Computed values

Rb$_2$SnTe$_4$Zn$_2$ (No. 12) was studied in HSE06 hybrid DFT, where its mean distance from the Rb site to its 14 nearest neighbours equals 4.076 Å. Within r2SCAN meta-GGA, Pb$_2$Rb$_2$Se$_4$Sr (No. 12) is found to have a mean distance from the Rb site to its 14 nearest neighbours of 3.984 Å.